First-principles data

- CH3N(C)CH2CN(CH)CH3 on Ni(111): rev-vdW-DF2 nearest surface Ni distance from adsorbate C 1.80 angstrom, nearest surface Ni distance from adsorbate N 2.12 angstrom, r_max(C–N), adsorbate-internal bonds 1.48 angstrom, C–C bond length in the adsorbate 1.53 angstrom
- CH3CH(CH3)NCH2 adsorbed on Al/Ni-terminated NiAl(110): rev-vdW-DF2 nearest surface Ni distance from adsorbate C 1.98 angstrom, nearest surface Al distance from adsorbate N 2.01 angstrom, r_max(C–N), adsorbate-internal bonds 1.50 angstrom, C–C bond length in the adsorbate 1.52 angstrom
- NiCp2 adsorbed on Ni-terminated δ-Ni2Si(100) (axes b < a < c) precovered with 6.4 CH3 per nm², 1.57 nm² cell: rev-vdW-DF2 nearest surface Ni distance from adsorbate C 2.07 angstrom, r_max(Ni–C), adsorbate-internal bonds 2.18 angstrom, longest carbon-carbon bond length in the adsorbate 1.47 angstrom
- CO adsorbed on the clean NiSi(010) surface, indexed in the Pnma setting with b shortest, coverage 0.89 per nm², intact: vdW-DF2 (remark: the thin slab distorts; the surface is metastable, as it has a lower form) minimum C-Ni distance between adsorbate C and surface Ni 1.85 angstrom